Calculated properties

compound & symmetry & system & functional & remark & result & lab value \\
\hline
gamma′-AlCu$_3$ & - & (010) top surface, current along [100], single crystal with fully diffuse surfaces, with the a axis shorter than b & r2SCAN + a Boltzmann size-effect model & not checked against measurements; its bulk resistivity comes from a calculation that missed its lab check & film resistivity ρ at t = 5 nm, T = 295 K 11.8 μΩ cm; film resistivity ρ at t = 10 nm, T = 295 K 7.72 μΩ cm; film resistivity ρ at t = 20 nm, T = 295 K 5.54 μΩ cm & - \\
GaN & P6$_3$mc & ordered Fe-for-Ga substitution (1 per 8 Ga sites), wurtzite structure, neutral Ga7FeN8 cell of symmetry P3m1, in tension along [0001], other stresses relaxed & r2SCAN & on a coarse k-mesh that may miss the band edges & band gap at the r2SCAN peak stress (highest occupied to lowest unoccupied level, zero if the solute adds carriers) 0.50 eV & - \\
scandium-doped Hf$_{0.25}$Zr$_{0.75}$O$_2$ in the polar Pca2_1 phase, Sc on 6.25% of cation sites with compensating V_O on 1.56% of O sites & - & stress-free, one quasi-random Zr23Hf7Sc2O63 cell, single domain, axis 1 the long one and 3 along the polarization as counted from fluorite & LDA & not checked against measurements & 33 component of the piezoelectric stress tensor e -1.50 C m⁻²; 31 component of the piezoelectric stress tensor e -0.93 C m⁻²; 32 component of the piezoelectric stress tensor e -1.50 C m⁻²; 15 component of the piezoelectric stress tensor e -0.13 C m⁻²; 24 component of the piezoelectric stress tensor e 0.75 C m⁻² & - \\
NiSi & Pnma & (100) surface, outer planes as cut: Ni/Ni/Si/Si at depths of 0.0/0.1/1.0/1.7 Å, axes: 5.2 × 3.4 × 5.6 Å & rev-vdW-DF2 & not checked against measurements & E$_{vac}$ − E$_F$ 4.98 eV & NiSi (Pnma): work function = 4.82 eV \\
Hf$_{0.5}$Zr$_{0.5}$O$_2$:V,N (Pbcn, V cation fraction 6.25%, N anion fraction 3.12%) & - & stress-free, one quasi-random Hf15Zr15V2O62N2 cell & PBEsol & not checked against measurements & calculated energy gap (counting any defect levels) 2.36 eV & - \\
the gas-phase dissociative ionization e⁻ + TiF(NH3) → Ti(NH3) + F⁺ + 2 e⁻ & - & - & PBE0-D3(BJ)//ωB97X-D3(BJ) & not checked against measurements; a ground state's spin is unsure & thermochemical reaction threshold ΔE(0 K) 23.67 eV & - \\
AlH(CH$_3$)$_2$F* → AlH(CH$_3$)F* + CH$_3$* step on the Al-terminated (110) facet of γ-TiAl & - & - & optB88-vdW//rev-vdW-DF2 & this method puts whole depositions too far uphill & surface reaction energy ΔE, each adsorbate in its own cell 0.11 eV & - \\
H-terminated 4H-SiC(0001) with bilayer steps & - & reaction SiH2Cl2(g) + H* → SiH2Cl* + HCl(g) (exchange with a surface group; the two bonds swap partners) at a surface C atom at a step's edge, 2.62 nm² cell & ωB97M-V//r2SCAN+rVV10 & not checked against measurements & activation energy from the adsorbed state 3.56 eV; transition-state energy relative to the separated reactants 3.18 eV; reverse activation energy from the adsorbed products 2.28 eV; ΔE‡_overall, largest rise from any state to a subsequent one, desorption step included 3.56 eV & - \\
gas-phase DEA reaction SiH$_3$Cl + e⁻ → SiH$_3$⁻ + Cl & - & - & CCSD(T)//ωB97X-D3(BJ) & not checked against measurements & thermochemical reaction threshold ΔE(0 K) 3.23 eV & - \\
a-HfO$_2$ slab with 6.7 surface OH per nm² & - & reaction [C4H9S]* + Hf(OtBu)4 → OtBu* + [C4H9S]Hf(OtBu)3 (Hf(OtBu)4 = tetrakis(tert-butoxo)hafnium) at a full inhibitor layer of butanethiol (bound by BuSH + OH* → C4H9S* + H2O; 3.3 per nm²), 1.19 nm² cell & ωB97M-V//r2SCAN+rVV10 & not checked against measurements; from a constrained structure, not a true saddle; one patch of a glass that a learned potential made & transition-state energy relative to the separated reactants 0.38 eV & - \\
the gas-phase dissociative ionization e⁻ + TaCl4(OPh) → TaCl3(OPh)⁺ + Cl + 2 e⁻ & - & - & PBE0-D3(BJ)//ωB97X-D3(BJ) & not checked against measurements & thermochemical reaction threshold ΔE(0 K) 10.28 eV & - \\
Si & - & Zn–Ge complex (Zn$_\text{Si}$–Ge$_\text{Si}$), charge +1, spin 3/2, about C3v symmetry, nucleus: Si with 3 Si at 2.34 Å and 1 Zn at 2.44 Å, 2.44 Å from the atom with the most spin, mean of 3 alike & r2SCAN on HSE06 geometries & the ground state is unsure; probably depends on the cell's size; sensitive to the k-mesh & net unpaired spin inside the atomic Voronoi polyhedron 0.198 electrons & - \\
an isolated pair of neutral Ti and Cu atoms & - & lowest electronic state found, head-on collision, by centre-of-mass energy & scalar-relativistic r2SCAN & not checked against measurements & apsis of the collision at 1000 eV 0.516 Å; apsis of the collision at 3000 eV 0.354 Å & - \\
a-InGaZnO$_4$ obtained at a quenching rate of 270 K ps⁻¹ & - & Zn atom (bonded to 4 O; 3.80 Å from the defect) at interstitial H (charge -1; as a hydroxyl; nearest metals In at 2.6 Å, In at 2.7 Å, Ga at 2.8 Å, In at 2.8 Å and In at 3.0 Å) & HSE06 on r2SCAN geometries & such values missed their lab check; a learned potential made the glass; metals trap two of the electrons, and in HSE06 such forms are almost never as stable as charge +1; includes a lasting rearrangement of the glass & zinc-67 quadrupolar coupling C_Q 22.4 MHz & - \\
unmodified platinum (111) & - & ordered monolayer of the thiol C18H38S (R-SH → RS* + ½ H2, R = octadecyl), 3.75 molecules per nm², 1 per cell & rev-vdW-DF2 & this kind of calculation missed its lab check; such changes were mostly too negative & work function shift ΔΦ on coating -2.10 eV & - \\
NiCl$_2$(10$\bar{1}$4) surface & - & reaction Ni* + Cl* + Hacac(g) → Ni(acac)* + HCl(g) at a top Ni atom (originally bonded to 5 Cl), 1.44 nm² cell & RPBE//r2SCAN+rVV10 & not checked against measurements & ligand uptake energy (negative = exothermic) 0.84 eV & - \\
rutile TiO2 with 2 Al for Ti and 1 O vacancy in 8 formula units & - & lowest arrangement found, (100) film at +1% biaxial strain, space group P1 & r2SCAN+rVV10 & not checked against measurements & avg. bond distance for Al 1.879 Å; minimum first-shell bond length R$_{min}$ of Al 1.786 Å; Al effective coordination number 5.4; maximum aluminum offset with respect to its site in the ideal structure 0.29 Å; avg. bond distance for Ti 1.931 Å; minimum first-shell bond length R$_{min}$ of Ti 1.755 Å & - \\
GaAl7N8 & Cm & C on Al's site, an ordered alloy, on the 4b site with 4 N neighbours at a mean 1.89 Å & HSE06 & this method missed its lab check & maximum stable charge state 1 e; minimum stable charge state -1 e & - \\
product complex for the gas-phase silylation reaction TiF$_4$ + SiH$_2$Cl$_2$ → Ti(SiHCl$_2$)F$_3$ + HF & - & singlet & ωB97X-D3(BJ) & - & S$_{rel}$ (298 K, 1 bar, separated reactants as zero) -130.5 J/(mol K); sum of Hirshfeld charges on the atoms of the first reactant -0.17 e & - \\
Si3≡Si• center with its central Si replaced by B near the interface between HfO$_2$ and Si(001) & - & 0.6 Å into the Si from interface 1, the upper (001) face of Si against HfO2 & HSE06 & one site in one model; shallow levels aren't counted & q(E$_F$ = E$_{VBM}$), Si 0.00 e; most stable charge state for a Fermi level at the Si conduction-band edge -1 e & - \\
c-BN & - & H–vacancy complex (H$_\text{i}$–v$_\text{N}$), in its lowest form at each charge & HSE06 & not checked against measurements & donor level (+/0) above E$_v$ 3.40 eV; pressure coefficient of the (+1/0) transition level relative to the valence band maximum -5 meV/GPa; pressure coefficient of the energy separation from the (+1/0) level up to the CBM 8 meV/GPa & - \\
Mo & Im$\bar{3}$m & pair of substitutional aluminum (replacing molybdenum) and interstitial nitrogen atoms, 108-site supercell, 3.53 Å apart, sharing 2 host neighbours, N beside 6 Mo & r2SCAN & not checked against measurements; the interaction reaches far, so further shells and periodic images may matter & binding energy E$_b$ (positive values indicate an attractive interaction) 0.164 eV & - \\
C & Fd$\bar{3}$m & Mg on a lattice site, charge 0, spin 1, about C3v symmetry, nucleus: Mg with 12 C at 1.83 to 2.56 Å, part of the defect, 1.86 Å from the atom with the most spin & PBEsol on HSE06 geometries & not a gapped ground state in this method; the isotropic part lacks core polarization & A$_{iso}$(²⁵Mg) 4.20 MHz; ²⁵Mg axial hyperfine parameter b (A∥ = a + 2b) 1.67 MHz & - \\
amorphous In-Ga-Zn oxide (In:Ga:Zn = 2:1:1) & - & Zn atom (bonded to 5 O; 3.70 Å from the defect) at an O vacancy (charge 0; the missing O was bonded to 2 Ga and 1 Zn; nearest metals Zn at 1.5 Å, Ga at 1.6 Å, Ga at 2.3 Å, Ga at 2.5 Å and Ga at 3.4 Å) & LAK on r2SCAN geometries & such values missed their lab check; a learned potential made the glass & zinc-67 quadrupolar coupling C_Q -20.8 MHz & - \\